Computed values

crystal & space group & theory & lowest zone-center optical phonon frequency (negative if imaginary) [1/cm] \\
\hline
rhombohedral ordered In0.75Ga0.25As0.25Sb0.75 & R3m, rhombohedral & GGA-PBEsol & 28.43 \\